Simulation summary

Q: What does r2SCAN+rVV10 give for C$_{30}$H$_{26}$F$_{8}$N$_{4}$O$_{2}$ in P-1, #2?
A: The mean Bader charge on carbon atoms is 0.26 e, the mean Bader charge on hydrogen atoms is 0.13 e, the mean Bader charge on oxygen atoms is -1.20 e, the mean Bader charge on nitrogen atoms is -0.82 e and the mean Bader charge on fluorine atoms is -0.68 e.

Task: estimate the r2SCAN+rVV10 result for Ba$_{2}$NiPaS$_{5}$ (barium nickel protactinium sulfide) in Cmc2$_{1}$, #36.
Answer: abs(m$_{spin}$) on Ni (SOC) 0.80 μ_B

Q: What does r2SCAN+rVV10 give for K2Ce2CrSe6 in C2/m?
A: The volume is 30.0 Å³/atom.

Task: estimate the r2SCAN+SOC result for Be$_{2}$GeO$_{4}$ in R-3, #148.
Answer: spin splitting of the valence band 0.00 meV, VB spin-splitting coefficient α 0.00 eV Å, magnitude of the conduction-band spin splitting 0.00 meV and spin-splitting parameter α of the conduction band 0.00 eV Å

Q: What does r2SCAN meta-GGA give for AlOF in Pnma?
A: The band-gap shift per unit pressure is 66.3 meV/GPa, the computed derivative of the band gap with respect to ln V is -6.84 eV, the computed derivative of the smallest direct gap with respect to ln V is -7.02 eV and the bulk modulus −V(∂P/∂V) is 103 GPa.

Q: What does r2SCAN meta-GGA give for the 189Os Mössbauer spectrum of Ba$_{2}$OsO$_{5}$(OH) in Cm, #8?
A: The Os IS (vs. 189Ir source) is -2.06 mm/s.

Task: estimate the r2SCAN shifted to the HSE06 gap result for RaPtO$_{3}$ (radium platinum oxide) in P6$_{3}$mc, #186.
Answer: refractive index for 589 nm light polarised normal to the c axis 2.13 and refractive index along the c axis at 589 nm 2.43

Q: What does r2SCAN meta-GGA give for ThTc$_{2}$Si$_{2}$ (thorium technetium silicide) in I4/mmm, #139?
A: The mean Bader charge on thorium atoms is 1.82 e, the mean Bader charge on technetium atoms is -0.67 e and the mean Bader charge on silicon atoms is -0.24 e.